Task: estimate the r2SCAN+rVV10 result for cubic zinc sulfide (110) on top of copper scandium oxide (11-20).
Answer: interfacial work of separation 0.940 J/m2, d_min (film–substrate) 2.04 Å and interfacial dipole shift 1.56 eV

Task: estimate the r2SCAN+rVV10 with HSE06 band edges result for Pnma IrSi(010) on Immm Na2PtO2(011) (remark: this method failed a lab check: a barrier's change between two metals on one substrate).
Answer: n-type barrier height 2.38 eV and p-type barrier height 0.808 eV

Q: What does r2SCAN+rVV10 with HSE06 band edges give for the orthorhombic strontium zirconate (101)/germanium (100) interface, lattice match 3?
A: The valence band offset ΔEv (positive if lower in Ge) is -3.31 eV and the conduction band offset ΔEc (positive if lower in Ge) is 1.32 eV.

Task: estimate the r2SCAN+rVV10 result for lithium (110) on top of PtIn2 (111).
Answer: interfacial work of separation 1.94 J/m2, d_min (film–substrate) 2.56 Å and work function of Li minus that of PtIn2 -1.08 eV